Compound, System, Functional, Wiberg bond order from Mn to the ligand's carboxyl O, Wiberg bond order from Mn to hydroxide, Lowest Wiberg bond order from Mn to water, Highest Wiberg bond order from Mn to water
[Mn(C3H2O4)(OH)(H2O)3]− in water, "trigonal bipyramidal, sextet, ligand bound by 1 carboxyl O; ligand, in any protonation state: malonate", ωB97M-V/SMD//B3LYP-D4 with no outer waters, 0.18, 0.35, 0.13, 0.17